formula; space group; system; functional; remark; A_iso(¹⁷⁷Hf) [MHz]; axial part (A∥ − A_iso)/2 of the ¹⁷⁷Hf hyperfine tensor [MHz]
ordered Hf0.5Zr0.5O2; No. 7; yttrium at the zirconium position adjacent to fluorine at the oxygen position, polar orthorhombic phase, Hf and Zr in alternate (001) planes, charge +1, spin 1/2, on the O site with 1 Hf and 2 Zr at a mean 2.11 Å, about C1 symmetry, nucleus: Hf with 7 O at 2.04 to 2.22 Å, 2.17 Å from the atom with the most spin; r2SCAN on HSE06 geometries; "a lower, rearranged state exists; the isotropic part lacks core polarization"; -19.1; -0.59
monoclinic hafnium oxide; -; silicon at the hafnium position adjacent to calcium at the hafnium position, charge -1, spin 1/2, about C1 symmetry, nucleus: Hf with 7 O at 1.99 to 2.27 Å, 2.24 Å from the atom with the most spin; HSE06; "this charge is never the stable one; the isotropic part lacks core polarization"; -20.7; -0.77
tetragonal hafnium silicate; No. 141; silicon antisite on the hafnium site adjacent to lanthanum at the hafnium position, charge -2, spin 1/2, about C1 symmetry, nucleus: Hf with 8 O at 2.00 to 2.36 Å, 3.94 Å from the atom with the most spin; r2SCAN on HSE06 geometries; the isotropic part lacks core polarization; -1.93; -0.08
hexagonal lanthanum oxide; No. 164; lanthanum vacancy defect adjacent to hafnium at the lanthanum position, charge -3, spin 1/2, about C1 symmetry, nucleus: Hf with 5 O at 1.99 to 2.13 Å, part of the defect, 4.05 Å from the atom with the most spin; r2SCAN on HSE06 geometries; "not fully relaxed; probably depends on the cell's size; the isotropic part lacks core polarization"; 20.8; 0.19
aluminum nitride; -; nitrogen vacancy defect adjacent to hafnium at the aluminum position, charge 0, spin 1, about Cs symmetry, nucleus: Hf with 4 N at 2.07 to 2.90 Å, part of the defect and with the most spin; HSE06; "hardly checked against measurements for such a metal; the orbital term is left out, and may be large; the isotropic part lacks core polarization"; 22.0; 7.46
α-quartz silica; -; hafnium at the silicon position adjacent to hafnium at the silicon position, charge -1, spin 1/2, about C1 symmetry, nucleus: Hf with 4 O at 1.95 to 1.98 Å, part of the defect and with the most spin; PBEsol on HSE06 geometries; "hardly checked against measurements for such a metal; the orbital term is left out, and may be large; the isotropic part lacks core polarization"; 373; 12.5